Calculated properties

When NdCr3(BO3)4 (R32) is calculated with r²SCAN+U, the free path beyond which half of the heat is carried at 300 K by the Boltzmann equation in r2SCAN+U is 19.2 nm and the share of the heat-carrying phonons' scattering that is by four-phonon collisions at 300 K by the Boltzmann equation in r2SCAN+U is 14.3 %.
When Fe5GaGe2 (I4/mmm, no. 139) is calculated with r²SCAN, the shear modulus is 58 GPa and the Young's modulus is 153 GPa.
When ZrCuGeAs (P4/nmm, no. 129) is calculated with r²SCAN, the net magnetic moment is 0.00 μB/atom.
We ran Boltzmann equation in the hybrid HSE06 on MgHg2O3 (Cmc21) (temperature: 300) and found that its mean lattice thermal conductivity at 300 K by the Boltzmann equation in HSE06 is 0.897 W/(m K), its lattice thermal conductivity in its worst direction at 300 K by the Boltzmann equation in HSE06 is 0.74 W/(m K), its ratio of the best direction's lattice thermal conductivity to the worst's at 300 K by the Boltzmann equation in HSE06 is 1.50, its mean width of the phonons, as a share of their frequency, at 300 K by the Boltzmann equation in HSE06 is 7.02 % and its share of the lattice thermal conductivity that is tunnelling between modes at 300 K by the Boltzmann equation in HSE06 is 29.66 %.